transition-state theory on rev-vdW-DF2//r2SCAN+rVV10 run on bare W(110), reaction [C4H9S]* + Mo(NtBu)2(NMe2)2 → NMe2* + [C4H9S]Mo(NtBu)2(NMe2) (Mo(NtBu)2(NMe2)2 = bis(tert-butylimido)bis(dimethylamido)molybdenum) at a full inhibitor layer of butanethiol (bound by BuSH → C4H9S* + ½ H2; 6.1 per nm²), 1.48 nm² cell, gas at 10 Pa (remark: not checked against measurements; an inhibitor lifts off the surface, over an unknown barrier; from a constrained structure, not a true saddle; the final products' energy is unknown; with estimated vibrations) finished: log₁₀ of the net reaction rate per surface site (s⁻¹) at 150 °C, side reactions ignored = -105.2, log₁₀ of the net reaction rate per surface site (s⁻¹) at 250 °C, side reactions ignored = -86.3, log₁₀ of the net reaction rate per surface site (s⁻¹) at 350 °C, side reactions ignored = -73.5
rev-vdW-DF2//r2SCAN+rVV10 run on rutile SnO2(110), hydroxylated (terminal OH: 4.7 nm⁻², bridging OH: 4.7 nm⁻²), reaction O-H* + HfCl4 → O-HfCl3* + HCl at a full inhibitor layer of (dimethylamino)trimethylsilane (bound by SiMe3(NMe2) + H* → SiC3H9* + C2H7N; 2.3 per nm²), less one molecule per cell,, 1.29 nm² periodic slab model (remark: not checked against measurements; an unconfirmed saddle; sensitive to the slab's thickness) finished: ΔE‡ relative to the separated reactants = -0.66 eV, activation energy from the adsorbed state = 0.71 eV, E_TS(inhibited) − E_TS(uninhibited), each at its best site = 0.02 eV
r2SCAN+rVV10 run on SiC (4H polytype, (0001) surface, one H bound to each top Si), reaction Si-H* + HfCp(NMe2)3 → Si-NMe2* + HfH(C5H5)(NMe2)2 (HfCp(NMe2)3 = (cyclopentadienyl)tris(dimethylamido)hafnium), 0.98 nm² periodic slab model (remark: on the hexagonally stacked one of this polytype's two terraces) finished: interatomic distance across the newly formed Si–N bond in the relaxed product = 1.73 Å
r2SCAN+rVV10 run on bare cubic TaN(100), distorted, pentakis(dimethylamido)tantalum adsorbed, 1.54 nm² cell (remark: the adsorbed molecule has a nearly broken bond; the ideal slab's distortion is peculiar to this cell) finished: nearest-neighbour distance from the molecule's Ta to surface N = 2.09 Å, nearest-neighbour distance from the molecule's N to surface Ta = 2.22 Å, maximum fractional increase in the molecule's Ta-N bond length upon adsorption = 23 %, total Bader charge of the adsorbed molecule = -0.29 e
r2SCAN+rVV10 run on bare Pt(111), bis(acetylacetonato)dioxomolybdenum adsorbed, 1.67 nm² cell finished: adsorption-induced change in cell dipole moment, positive with the positive end outward = 0.50 e Å, change in work function upon adsorption = -0.53 eV, ΔE_ZPE of adsorption = -0.04 eV, entropy change on adsorption (harmonic approximation, 250 °C, 1 bar) = -305 J/(mol K)
optB88-vdW//r2SCAN+rVV10 run on clean (100)-oriented TiN surface, reaction [C2H5S2]* + MoCl5 → Cl* + [C2H5S2]MoCl4* at a full inhibitor layer of 1,2-ethanedithiol (bound by ethanedithiol → C2H5S2* + ½ H2; 3.4 per nm²), 1.78 nm² periodic slab model (remark: not checked against measurements; its electronic state is in doubt; the adsorbed precursor is ionized, so this holds only at about one per cell; the reference layer relaxed to a lower form) finished: activation energy from the adsorbed state = 0.76 eV
transition-state theory on optB88-vdW//r2SCAN+rVV10 run on Si(100)-(2×1), with one OH and one H on each dimer, and every OH on the same side of the row, reaction Ru(tmm)(CO)3 → Ru(tmm)(CO)2* + CO (Ru(tmm)(CO)3 = tricarbonyl(trimethylenemethane)ruthenium) at a full inhibitor layer of (dimethylamino)trimethylsilane (bound by SiMe3(NMe2) + H* → SiC3H9* + C2H7N; 3.4 per nm²), less one molecule per cell,, 1.18 nm² cell, gas at 10 Pa (remark: not checked against measurements; from a constrained structure, not a true saddle; with estimated vibrations) finished: Arrhenius activation energy for reaction from the adsorbed state (250 °C) = 1.92 eV, log10(k/s⁻¹) from the adsorbed state at 250 °C = -5.3, log10(k_rev/s⁻¹) at 250 °C = 11.7, log10 of the fraction of impinging molecules that react at 250 °C = -14.6
transition-state theory on r2SCAN+rVV10 run on model of the native oxide film on cobalt, wurtzite CoO(0001) with bridging OH at a surface density of 5.7 nm⁻², reaction O-H* + HfCp2Me2 → O-Hf(C5H5)2Me* + CH4 (HfCp2Me2 = bis(cyclopentadienyl)dimethylhafnium), surface cell area 1.40 nm², p = 10 Pa (remark: this method missed its lab check on sticking probabilities; an approximate top, which may be no true saddle; the saddle covers only part of the step) finished: log₁₀ of the net reaction rate per surface site (s⁻¹) at 150 °C, side reactions ignored = 1.1, log₁₀ of the net reaction rate per surface site (s⁻¹) at 250 °C, side reactions ignored = 0.5, log₁₀ of the net reaction rate per surface site (s⁻¹) at 350 °C, side reactions ignored = 0.0, log₁₀ of the net reaction rate per surface site (s⁻¹) at 450 °C, side reactions ignored = -0.2